Simulation summary

According to r2SCAN+rVV10, ThIr3Si2 [P6/mmm] has a density of 14.51 g/cm³, an energy above competing phases of 52 meV/atom, a cohesive energy of 7.45 eV/atom and a states at Fermi level of 0.31 per eV per atom.
At the DFT code (PBEsol) level, SiO2: α-quartz with 1 B, 2 O and 1 H added, structure 8631cf shows an energy from the start of -13.07 eV.
At the r²SCAN level, Ca6GaBiO2 [Fm-3m] shows a volume of 22.1 Å³ per atom.
At the HSE06 level, SrLuInO4 [Pnma] shows a calculated band gap of 4.58 eV.
At the VASP (LDA) level, the Hg recoil in AlAs under −1.6% strain shows a displacement threshold of 9.07 eV, a least electron energy that displaces of 542 keV, an energy of the Frenkel pair of 4.22 eV and a pair's relaxation volume of -9.71 Å³.
At the r²SCAN level, interstitial H in Gd5Ni2 [C2/c] shows a binding energy of one added H atom of 0.89 eV, a volume that one added H atom takes up of -1.3 Å³ and a change of the cell's net moment with one H atom added of -0.29 μB.
According to r²SCAN, CsGaF4 [Pmmn] (anion: F) has an energy of hydrolysis to HF of 0.27 eV per H₂O.
At the r²SCAN level, PbTaF7 [P21] shows a density of 5.36 g/cm³, an energy above competing phases of 23 meV/atom and a cohesive energy of 5.11 eV/atom.